DFT results

We ran r2SCAN+rVV10 and r2SCAN on trigonal ordered W₀.₅Mo₀.₅S₂ in No. 164 and found that its centre wavenumber of the strongest Raman band is 384 1/cm, its strongest Raman peak area as % of total spectral area is 29, its differential Raman cross section per unit volume of the strongest line is 1100 ×10⁻⁹ per cm per sr, its total Raman scattering efficiency S is 3900 ×10⁻⁹ per cm per sr and its average electronic permittivity ε_el is 11.18.